* CaNi2P2 (space group I4/mmm, #139): DFT (r2SCAN) ħω_ph at 50% of cumulative ρ(77 K) 16 meV
* Y3Ni4B4C3 (space group I4/mmm): DFT (r2SCAN) ħω_ph at 50% of cumulative ρ(77 K) 19 meV